Simulation summary

B2H6 adsorbed on bare GaAs(110), coverage 0.74 per nm², intact
functional: RPBE-D3//r2SCAN+rVV10
remark: the same calculation in r2SCAN+rVV10 missed its lab check
adsorption energy (negative if bound): -0.26 eV

MoO2Br2 adsorbate on Si-terminated Mo3Si(110) bearing 5.9 I atoms nm⁻², cell cross-section 1.35 nm^2
functional: RPBE//rev-vdW-DF2
remark: the same calculation in rev-vdW-DF2 missed its lab check on clean surfaces; the layer rearranges into a higher form than its reference, and a lower one may exist
adsorption energy E_ads (negative = bound): 1.77 eV

Pt(MeCp)Me3 adsorbed on a free monolayer of WS2, molecular adsorption, coverage 0.72 nm⁻²
functional: ωB97M-V//r2SCAN+rVV10
remark: not checked against measurements
adsorption energy (negative if bound): -0.70 eV

CH3F adsorbed on Co/Si-terminated CoSi2(110)
functional: optB88-vdW//rev-vdW-DF2
remark: the same calculation in rev-vdW-DF2 missed its lab check
adsorption energy E_ads (negative = bound): -0.32 eV
E_f [CH4(g)/HF(g)/H2(g) reference]: 0.75 eV

WCl5/α-cristobalite SiO2(101) with 4.9 Si–CH3 nm⁻², molecular adsorption, coverage 0.61 nm⁻²
functional: rev-vdW-DF2//r2SCAN+rVV10
remark: not checked against measurements; at best metastable, as a reacted form is lower in r2SCAN+rVV10
adsorption energy (negative if bound): -0.32 eV

ZrF4 on the Al-terminated (110) surface of D0₂₃ ZrAl3
functional: r2SCAN+rVV10//rev-vdW-DF2
remark: the same calculation in rev-vdW-DF2 missed its lab check
adsorption energy E_ads (negative = bound): -2.58 eV
energy of formation from Zr(s), HF(g) and H2(g): -9.19 eV

Si(OEt)4 adsorbed on fluorinated β-Ga2O3(010), with 2.9 terminal F and 8.7 bridging F per nm², molecular adsorption, coverage 0.73 nm⁻²
functional: RPBE-D3//r2SCAN+rVV10
remark: not checked against measurements; the surface is metastable, as it has a lower form
adsorption energy (negative if bound): -1.47 eV

CH3OH/Rh(111) (methylcyclopentadienyl precoverage 1.9 nm⁻²), cell cross-section 1.57 nm^2
functional: rev-vdW-DF2
remark: this method missed its lab check on clean surfaces
adsorption energy E_ads (negative = bound): -0.51 eV

RuO4 adsorbed on hydroxylated wurtzite ZnO(0001), with 5.6 bridging OH per nm², coverage 0.92 per nm², intact
functional: rev-vdW-DF2//r2SCAN+rVV10
remark: not checked against measurements; the gap nearly closes, so it's sensitive to the cell and method; the slab has an unscreened polarization field; a bond of the surface opens
adsorption energy (negative if bound): -0.84 eV

acetylacetone (enol) adsorbed on GaN(0001), with H on three in four of the top Ga atoms, coverage 0.95 per nm², intact
functional: r2SCAN+rVV10
remark: not checked against measurements; the slab has an unscreened polarization field; at best metastable, as a reacted form is lower in r2SCAN+rVV10; a bond of the surface opens
adsorption energy (negative if bound): -1.79 eV

ZrCp(NMe2)3 adsorbed on bare β-Si3N4(0001), molecular adsorption, coverage 0.67 nm⁻²
functional: rev-vdW-DF2//r2SCAN+rVV10
remark: not checked against measurements; partly dissociated, with a bond stretched by over 18%; the surface is metastable, as it has a lower form
adsorption energy (negative if bound): -6.99 eV

HBr adsorbed on Ge(111), with one H on each top Ge atom, coverage 0.80 per nm², intact
functional: HSE06-D3//r2SCAN+rVV10
remark: not checked against measurements
adsorption energy (negative if bound): -0.22 eV